Simulation summary

formula, case, theory, remark, decadic logarithm of the maximum rate coefficient in s⁻¹ at 300 °C in 100 Pa of N2
gas-phase reaction CF2CCHC(CF2)OH → CF2CCHC(CF2)O + H, -, a collision-limit estimate on CCSD(T)//PBE0-D3(BJ) with Lindemann falloff, not checked against measurements, -14.7
gas-phase reaction CH3CH(CH3)CHC(CH3)CH3 → CH3CHCHC(CH3)CH3 + CH3, -, a collision-limit estimate on ωB97M-V//PBE0-D3(BJ) with Lindemann falloff, not checked against measurements, -8.2
gas-phase reaction MoOI2 → MoOI + I, -, a collision-limit estimate on PBE0-D3(BJ) with Lindemann falloff, not checked against measurements, -14.5
gas-phase reaction Al(N(CH3)2)2Cl → Al(N(CH3)2)2 + Cl, -, a collision-limit estimate on PBE0-D3(BJ) with Lindemann falloff, not checked against measurements, -28.2
gas-phase reaction WOBr3 → WOBr2 + Br, -, a collision-limit estimate on PBE0-D3(BJ) with Lindemann falloff, not checked against measurements; a ground state's spin is unsure, -12.0
gas-phase reaction CoH(PF3)4 → CoH(PF3)3 + PF3, -, a collision-limit estimate on ωB97M-V//PBE0-D3(BJ) with Lindemann falloff, not checked against measurements, 3.6
gas-phase reaction Co2(CO)8 → Co2(CO)7 + CO, -, a collision-limit estimate on ωB97M-V//PBE0-D3(BJ) with Lindemann falloff, "not checked against measurements; unsure, as CCSD(T) disagrees; a ground state's spin is unsure; the products need a change of spin", 6.8
the gas-phase reaction Nb((CH3)3CN)(N(CH3)2)3 → Nb((CH3)3CN)(N(CH3)2)2 + N(CH3)2, -, a collision-limit estimate on r²SCAN-D4//PBE0-D3(BJ) with Lindemann falloff, not checked against measurements, -9.4
the gas-phase reaction Ir(MeCp)(chd) → Ir(MeCp) + chd, "chd: 1,3-cyclohexadiene", a collision-limit estimate on ωB97M-V//PBE0-D3(BJ) with Lindemann falloff, not checked against measurements; the products need a change of spin, -20.3
the gas-phase reaction AlH2F → AlH2 + F, -, a collision-limit estimate on ωB97M-V//PBE0-D3(BJ) with Lindemann falloff, not checked against measurements, -47.1
gas-phase reaction vtms → Si(CH3)3 + CH2CH, "vtms: vinyltrimethylsilane, SiC5H12", a collision-limit estimate on PBE0-D3(BJ) with Lindemann falloff, not checked against measurements, -17.5
the gas-phase reaction N(CH3)3 → CH3N(CH2)CH3 + H, -, a collision-limit estimate on r²SCAN-D4//PBE0-D3(BJ) with Lindemann falloff, not checked against measurements, -15.7